Computed values

Task: estimate the r2SCAN+rVV10 result for GaMe3 adsorbed on bare amorphous HfO2 (molecular adsorption, coverage 0.84 nm⁻²) (remark: not checked against measurements; one small patch, and a learned potential made the glass).
Answer: adsorbate binding energy Eb (more negative = stronger binding) -1.82 eV